## Hf4C3N (Pm-3m), neutral C vacancy, 32-atom cell
revTPSS results
density of states within about 0.4 eV of the Fermi energy: 0.197 states/eV per atom

## MoN (P63/mmc), neutral C interstitial, 32-atom cell
PBEsol results
density of states within about 0.4 eV of the Fermi energy: 0.371 states/eV per atom

## BaPtP (P2₁3, no. 198)
PBEsol results
density of states within about 0.4 eV of the Fermi energy: 0.399 states/eV per atom

## L12 TaCo₃ (Pm-3m, no. 221)
PBE results
density of states within about 0.4 eV of the Fermi energy: 1.051 states/eV per atom

## HfSiO (P4/nmm)
LDA results
density of states within about 0.4 eV of the Fermi energy: 0.187 states/eV per atom

## Nb₂STe₃, freestanding sheet
r2SCAN+rVV10 results
density of states within about 0.4 eV of the Fermi energy: 0.602 states/eV per atom

## C15 HfFe₂ (Fd-3m, no. 227), Zr on the Hf site, dopant: Zr, 12.5%
PBE results
density of states within about 0.4 eV of the Fermi energy: 0.814 states/eV per atom
spin polarization near E_F: -10.16 %
net μ_spin per cell: 25.62 Bohr magnetons
maximum spin magnetic moment on a single atom: 1.880 Bohr magnetons

## HfZrTiSe₆ (P3m1, no. 156), Sc on the Hf site, sublattice concentration 1/4
optB88-vdW results
remark: doubtful: the average over energy may be far from the value at the Fermi level itself, and can even change the other way
density of states within about 0.4 eV of the Fermi energy: 0.236 states/eV per atom

## Si₅GeC₄ (Cm, no. 8)
r2SCAN results
density of states within about 0.4 eV of the Fermi energy: 0.153 states/eV per atom

## TiSnS₂Se₂ (P2/m, no. 10), Al on the Sn site, sublattice concentration 1/4
PBE+D3(BJ) results
density of states within about 0.4 eV of the Fermi energy: 0.292 states/eV per atom

## CuPt-ordered Ga₂AsSb (R3m, no. 160), neutral As antisite on the Ga site (next to 1 As and 3 Sb), 28 atoms/cell
PBE results
density of states within about 0.4 eV of the Fermi energy: 0.136 states/eV per atom

## LiCaSn (P-6m2, no. 187), Cd on the Li site (3-fold site), sublattice concentration 1/12
r2SCAN+rVV10 results
remark: doubtful
density of states within about 0.4 eV of the Fermi energy: 0.305 states/eV per atom

## Ga₃AsSb₂ (P3m1, no. 156)
WC results
remark: doubtful
density of states within about 0.4 eV of the Fermi energy: 0.044 states/eV per atom

## RhPt (R-3m, no. 166), neutral Rh vacancy, 32 atoms/cell
r2SCAN results
density of states within about 0.4 eV of the Fermi energy: 1.510 states/eV per atom

## TiMoN₂ (P6₃/mmc, no. 194)
r2SCAN+SOC results
density of states within about 0.4 eV of the Fermi energy: 0.524 states/eV per atom

## HfTiSe₄ (P-3m1, no. 164), neutral native Hf interstitial, 24 atoms/cell
r2SCAN results
density of states within about 0.4 eV of the Fermi energy: 0.386 states/eV per atom